DFT results

Calculations on PbGa2Te4 (space group I-4) with r2SCAN+rVV10 yield a calculated electronic band gap of 1.1 eV.

With r2SCAN, we obtain for Na6Nb3SbO4(PO4)6 (space group P1, no. 1) a formation energy from the elements of -2.5 eV atom⁻¹.

Calculations on Zr5Sb3 (space group P63/mcm, no. 193) with r2SCAN yield a formation energy from the elements of -0.8 eV atom⁻¹.

With DD-r2SCANH with spin-orbit coupling, we obtain for rock-salt AgCl a DD-r2SCANH minimum direct gap minus fundamental gap of 2.15 eV.

With r2SCAN+rVV10, we obtain for Hg2Zn3(CN)4Cl2 (space group Cm) a mean atomic volume of 25 Å³/atom.

With r2SCAN, we obtain for K2Na3(CN2)2(N3) (space group C2/m) a crystal density of 2.12 g/cm3, an energy relative to competing phases of 51 meV/atom and a cohesive energy per atom of 4.26 eV atom⁻¹.

Calculations on KAu3S2 (space group P-3m1, no. 164) (element: K) with a learned potential, harmonic, on a structure that the potential relaxed and DFT didn't yield a lowest zone-center optical phonon frequency (MLIP, imaginary shown as negative) of 44 cm^-1, a MLIP highest zone-center phonon frequency without the non-analytical correction of 353 cm^-1, a phonon ω_min over cell-doubling q (ML potential, < 0 if imaginary) of 19 cm^-1, a most negative phonon frequency (MLIP, 0 if no imaginary modes) of 0 cm^-1, an upper limit of the phonon spectrum predicted by an ML potential of 361 cm^-1 and an average vibrational frequency calculated with a machine-learned force field of 142 cm^-1.

Calculations on Pb3Bi2Te6 (space group R-3m, no. 166) with r2SCAN+rVV10 yield a formation energy from the elements of -0.4 eV atom⁻¹.